First-principles data

scalar-relativistic Hartree-Fock gives the Kr + I system (two neutral atoms in free space) (lowest state found, impact parameter b = 0, vs. E_cm) (remark: not checked against measurements) a turning-point distance for a collision energy of 1 eV of 2.755 Å, a turning-point distance for a collision energy of 3 eV of 2.380 Å, a turning-point distance for a collision energy of 10 eV of 1.975 Å, a turning-point distance for a collision energy of 30 eV of 1.609 Å, a turning-point distance for a collision energy of 100 eV of 1.253 Å and a turning-point distance for a collision energy of 300 eV of 0.955 Å. optB88-vdW//PBE0-D3(BJ) gives the gas-phase reaction NbI3 → NbI2 + I (remark: not checked against measurements) a reaction enthalpy at 298 K of 299.7 kJ mol⁻¹. r²SCAN predicts that SiGe:P (F-43m, [P] = 1.5×10²¹ cm⁻³, 6.25% of the Si sublattice) (chemically ordered alloy, periodic neutral impurities, r2SCAN lattice of the undoped host) (remark: not checked against measurements; rough, as the carriers share unlike valleys) has a mean stress-free linear lattice strain of -0.115 %, a relative change in lattice parameter per unit dopant concentration of -0.79 Å³ and a calculated lattice-strain contribution to the doping-induced band gap change of -0.005 eV. ωB97M-V//r²SCAN+rVV10 predicts that the reaction N-H* + MoO2Cl2 → N-MoO2Cl* + HCl (first ligand exchange) on aminated monoclinic HfO2(001), with 3.8 bridging NH2 and 3.8 bridging OH per nm² (lateral cell area of 1.06 nm²) (remark: r2SCAN+rVV10 missed its lab check on barriers; a higher saddle may lie on the way; a lower path may exist) has an activation energy from the adsorbed state of 1.72 eV, an E_TS relative to separated reactants of -0.28 eV, an activation energy of the reverse reaction starting from an intermediate of 1.06 eV and an overall barrier height, largest energy difference between any state and a later, higher one, counting desorption of 2.15 eV. r²SCAN+rVV10 gives Mo(NMe2)4 adsorbed on TiN(111), with a full layer of O in the places of the next N, and H on one O in three (coverage 1.08 per nm², intact) (remark: an idealized termination; at best metastable, as a reacted form is lower in r2SCAN+rVV10) a length of the shortest O-H···N H-bond, measured from the surface H atom to the acceptor of 1.73 Å, a largest change in Mo–N bond distance upon adsorption of 0.051 Å and a largest change in C–N bond distance upon adsorption of 0.017 Å. RPBE-D3//r²SCAN+rVV10 gives ZnEt2 adsorbed on chlorinated rutile TiO2(110), with 2.6 terminal Cl and 2.6 bridging Cl per nm² (coverage 0.87 per nm², reacted: split into Zn (on Cl and O) and C4H10 (unbound), 2 Zn-C bonds opened and 1 C-C bond formed) (remark: not checked against measurements; electrons probably enter the slab's conduction band, so it's sensitive to the cell and method; depends on the slab's thickness; other products may be lower) a reactive adsorption energy relative to the gas-phase molecule (negative = exothermic) of -2.36 eV. r²SCAN gives S substituting for Si at the coincidence interface of Si-terminated CoSi2(111) with bcc Ta(110) (substituting on the most open Si site, one solute atom per 1.22 nm², matched at 5:8 surface cells, rotated by 24.7°, Ta strained by 0.5% and -1.5%) (remark: not checked against measurements; an idealized interface, with no sites tried inside the Ta) a segregation energy relative to a substitutional site in bulk CoSi2 (negative = favorable segregation) of -0.92 eV. PBE0-D3(BJ) on r²SCAN+rVV10 geometries gives one CO2 molecule in methyl-terminated OSG (SiCOH) with Me/Si ≈ 0.33 (Si30C10O55H30 cell) (lowest-energy site in one cell, centered 2.32 Å from the nearest atom of the pristine glass, shortest contact O–H 2.48 Å) (remark: not checked against measurements; the glass is a bond-switching model) an incorporation energy relative to the isolated gas species (negative if bound) of -0.36 eV.